Computed values

Formula	Space group	Theory	Remark	Result
Ba2HfSe2S2	I4/mmm	HSE06	-	clamped-ion dielectric permittivity ε(∞) 6.31; refractive index n 2.51; n_max − n_min 0.057; sub-bandgap reflectance 0.185; electronic polarisability 30.4 Å³ per formula unit
Cu2HgSiSe2S2	Fmm2	r2SCAN	-	clamped-ion dielectric permittivity ε(∞) 9.54; ionic dielectric constant 5.35; refractive index n 3.09; n_max − n_min 0.304; sub-bandgap reflectance 0.261; electronic polarisability 29.5 Å³ per formula unit
orthorhombic Tl3VO4	Imm2	r2SCAN	-	clamped-ion dielectric permittivity ε(∞) 5.20; ionic dielectric constant 15.5; refractive index n 2.28; n_max − n_min 0.102; sub-bandgap reflectance 0.152; electronic polarisability 21.9 Å³ per formula unit
SrCa3Se4	Cmmm	r²SCAN and r²SCAN+rVV10	-	clamped-ion dielectric permittivity ε(∞) 5.01; ionic dielectric constant 5.83; refractive index n 2.24; n_max − n_min 0.001; sub-bandgap reflectance 0.146; electronic polarisability 29.4 Å³ per formula unit
orthorhombic ScNbCo2Sb2	Pmn21	HSE06	-	clamped-ion dielectric permittivity ε(∞) 16.4; refractive index n 4.05; n_max − n_min 0.012; sub-bandgap reflectance 0.365; electronic polarisability 21.4 Å³ per formula unit
α-KHoW2O8	-	HSE06	-	clamped-ion dielectric permittivity ε(∞) 3.86; refractive index n 1.97; n_max − n_min 0.072; sub-bandgap reflectance 0.106; electronic polarisability 18.2 Å³ per formula unit
orthorhombic K2Mn3(SO4)3(OH)2·2H2O	Cmc21	HSE06	-	clamped-ion dielectric permittivity ε(∞) 2.47; refractive index n 1.57; n_max − n_min 0.013; sub-bandgap reflectance 0.049; electronic polarisability 27.2 Å³ per formula unit
monoclinic BaPO3F	P21/c	r2SCAN	-	clamped-ion dielectric permittivity ε(∞) 2.60; ionic dielectric constant 6.38; refractive index n 1.61; n_max − n_min 0.014; sub-bandgap reflectance 0.055; electronic polarisability 7.49 Å³ per formula unit
rocksalt LaN	-	HSE06	-	clamped-ion dielectric permittivity ε(∞) 9.43; refractive index n 3.07; n_max − n_min 0.000; sub-bandgap reflectance 0.259; electronic polarisability 6.57 Å³ per formula unit
triclinic NiAlW2O8	P1	r²SCAN+U and HSE06	-	clamped-ion dielectric permittivity ε(∞) 5.41; ionic dielectric constant 12.1; refractive index n 2.33; n_max − n_min 0.221; sub-bandgap reflectance 0.159; electronic polarisability 17.6 Å³ per formula unit
monoclinic La2Si3O9	C2/m	r2SCAN	-	clamped-ion dielectric permittivity ε(∞) 3.68; refractive index n 1.92; n_max − n_min 0.069; sub-bandgap reflectance 0.099; electronic polarisability 17.7 Å³ per formula unit; highest polar LO phonon frequency 1094 cm-1
orthorhombic EuB4O7	Pmn21	r²SCAN and HSE06	-	clamped-ion dielectric permittivity ε(∞) 3.16; ionic dielectric constant 6.42; refractive index n 1.78; n_max − n_min 0.002; sub-bandgap reflectance 0.078; electronic polarisability 10.1 Å³ per formula unit
orthorhombic Ca2Sb2O7	Imma	r2SCAN	-	clamped-ion dielectric permittivity ε(∞) 3.65; ionic dielectric constant 12.9; refractive index n 1.91; n_max − n_min 0.018; sub-bandgap reflectance 0.098; electronic polarisability 15.7 Å³ per formula unit
CuGaSeS	I212121	HSE06	-	clamped-ion dielectric permittivity ε(∞) 7.08; refractive index n 2.66; n_max − n_min 0.005; sub-bandgap reflectance 0.206; electronic polarisability 12.9 Å³ per formula unit
Ho2Te4O11	C2/c	HSE06	-	clamped-ion dielectric permittivity ε(∞) 4.22; refractive index n 2.05; n_max − n_min 0.273; sub-bandgap reflectance 0.119; electronic polarisability 30.2 Å³ per formula unit
tetragonal Ba5Tm8Zn4O21	I4/m	HSE06	-	clamped-ion dielectric permittivity ε(∞) 3.94; refractive index n 1.99; n_max − n_min 0.001; sub-bandgap reflectance 0.109; electronic polarisability 61.5 Å³ per formula unit
orthorhombic BaCaMnTe3	Cmcm	r²SCAN+rVV10 and PBEsol+U	-	clamped-ion dielectric permittivity ε(∞) 7.07; ionic dielectric constant 5.61; refractive index n 2.66; n_max − n_min 0.077; sub-bandgap reflectance 0.206; electronic polarisability 31.9 Å³ per formula unit
monoclinic Ca2YMoO6	P21/c	HSE06	-	clamped-ion dielectric permittivity ε(∞) 4.36; refractive index n 2.09; n_max − n_min 0.039; sub-bandgap reflectance 0.124; electronic polarisability 16.3 Å³ per formula unit
SrZn(AsO4)(OH)	P212121	r2SCAN	-	clamped-ion dielectric permittivity ε(∞) 3.19; ionic dielectric constant 6.75; refractive index n 1.79; n_max − n_min 0.022; sub-bandgap reflectance 0.080; electronic polarisability 10.8 Å³ per formula unit
rhombohedral NaTaN2	R-3m	r2SCAN	has imaginary modes	clamped-ion dielectric permittivity ε(∞) 7.75; refractive index n 2.78; n_max − n_min 1.104; sub-bandgap reflectance 0.222; electronic polarisability 7.86 Å³ per formula unit; highest polar LO phonon frequency 646 cm-1
triclinic KYHP3O10	P-1	r2SCAN	-	clamped-ion dielectric permittivity ε(∞) 2.55; ionic dielectric constant 4.45; refractive index n 1.60; n_max − n_min 0.040; sub-bandgap reflectance 0.053; electronic polarisability 16.7 Å³ per formula unit
tetragonal CuInGa4Se8	P-42m	r²SCAN and r²SCAN+rVV10	-	clamped-ion dielectric permittivity ε(∞) 7.91; ionic dielectric constant 3.22; refractive index n 2.81; n_max − n_min 0.040; sub-bandgap reflectance 0.226; electronic polarisability 56.3 Å³ per formula unit
monoclinic InSb2S4Cl	C2/m	HSE06	-	clamped-ion dielectric permittivity ε(∞) 8.10; refractive index n 2.85; n_max − n_min 0.735; sub-bandgap reflectance 0.230; electronic polarisability 32.7 Å³ per formula unit
monoclinic KHS2O7	P21/c	HSE06	-	clamped-ion dielectric permittivity ε(∞) 2.18; refractive index n 1.48; n_max − n_min 0.047; sub-bandgap reflectance 0.037; electronic polarisability 10.2 Å³ per formula unit